Ti4CuAl5 [P3m1], Cd substituting for Al (site 4 of 5), 1 in 20 by r2SCAN+D3(BJ)-ATM → density of states within about 0.4 eV of the Fermi level 0.708 states/eV per atom
ZnCdGe2P2As2 [C2] by PET-OMAD-S (machine-learned potential) → shear modulus (Hill average) 34.15 GPa, Young's modulus (Hill average) 87.86 GPa, highest zone-centre vibration of the computed cell 354.0 cm⁻¹, energy of mixing from CdGePAs and ZnGePAs in the C2 structure 8.337 meV/atom, Poisson's ratio (Hill average) 0.286, longitudinal speed of sound in a polycrystal 4.778 km/s